Simulation summary

crystal  symmetry  case  theory  calculated minimum direct energy gap [eV]
tetragonal hafnium germanate  I-4m2, no. 119  in the HfSnO4 lattice  DFT-PBEsol  2.233
Cd2Zn4SOTe4  C2  -  AK13  1.218